According to PBEsol, CaInN (space group P4/nmm) has a bulk modulus of 77 GPa.
According to mBEEF, CuPbSb (space group P213, cubic) has an E_form of 0.09 eV atom⁻¹.